Computed values

| crystal | symmetry | system | theory | remark | surface energy [J/m²] |
|---|---|---|---|---|---|
| rhombohedral Ta4Nb3 (0001) surface | #166 | - | r2SCAN | - | 2.75 |
| C15 ScNi2 (100) surface | - | NSP calculation | r2SCAN | - | 2.04 |
| Fe3In | Pm-3m | (100) surface | r2SCAN | - | 1.74 |
| orthorhombic Mo4N3 (110) surface | #44 | - | r2SCAN | - | 2.53 |
| monoclinic Co4Pt (010) surface | #11 | - | r2SCAN+rVV10 | - | 2.41 |
| Ti2Al | I4/mcm | (321) surface | r2SCAN | - | 1.82 |
| UWC2 | Pnma | (011) surface | r2SCAN | - | 2.45 |
| Th6Mn23-type Zr6Fe23 | Fm-3m | (100) surface | r2SCAN | - | 2.17 |
| orthorhombic ZrMoMn (013) surface | #74 | - | r2SCAN | - | 2.29 |
| YMg2Pt | Cmcm | (112) surface | r2SCAN | - | 1.13 |
| orthorhombic HfTi2O (100) surface | #65 | - | r2SCAN | - | 2.01 |
| orthorhombic CuGeAsSe (011) surface | #31 | - | r2SCAN | - | 0.52 |
| rhombohedral CoThCl (0001) surface | #166 | - | r2SCAN+rVV10 | - | 0.12 |
| Mg4Hg3Sn | P4/mmm | (104) surface | r2SCAN | - | 0.54 |
| orthorhombic ThTaGe2 (011) surface | #62 | - | r2SCAN+rVV10 | - | 1.64 |
| orthorhombic SrLaInO4 (100) surface | #29 | - | r2SCAN | - | 0.87 |
| tetragonal Zr3SiO8 (001) surface | #121 | - | r2SCAN | - | 1.39 |
| monoclinic MnVTe3 (20-1) surface | #11 | - | r2SCAN+rVV10 | - | 0.51 |
| tetragonal Hf3Cu4 (001) surface | #139 | - | r2SCAN | - | 1.98 |
| AgTe3 | Im-3m | (310) surface | r2SCAN+rVV10 | perhaps lowered by a distortion | 0.39 |
| KTa2Te4 | C2/m | (20-1) surface | r2SCAN | - | 0.26 |
| tetragonal Li2BaSiS4 (101) surface | #121 | - | r2SCAN | - | 0.59 |
| Mg7Zn4SnO12 | P3m1 | (20-21) surface | r2SCAN | may be polar | 0.66 |
| Pd4Au | Immm | (013) surface | r2SCAN | - | 1.53 |